Computed values

MnCu₃Li₃O₈ (R-3m)
functional: r2SCAN+U
energy above hull: 61 meV/atom
density: 4.76 g/cm³

WCrF₆ (R-3)
functional: r2SCAN+U
mean Bader basin volume (Cr): 7.5 Å³
mean Bader basin volume (W): 13.7 Å³
mean Bader basin volume (F): 13.7 Å³

C₁₈H₁₄HgN₄S₂ (P-1)
functional: r2SCAN+rVV10
volume: 10.5 Å³ per atom

AgScGeS3 (Cmcm)
functional: DFT (r2SCAN)
electrons per atom (filled shells, Ag 4d): 9.7
band centre from the valence band top (filled shells, Ag 4d): -3.88 eV
electrons per atom (filled shells, Sc 3d): 1.6
electrons per atom (filled shells, Ge 4s): 1.8
band centre from the valence band top (filled shells, Ge 4s): -7.05 eV
electrons per atom (filled shells, Ge 4p): 2.0